Calculated properties

* cubic HfZrZn₄ (No. 216), Y dopant on a Hf site (Y_Hf), site fraction 1/4: PET-OMat-S (machine-learned potential) substitutional energy -0.02 eV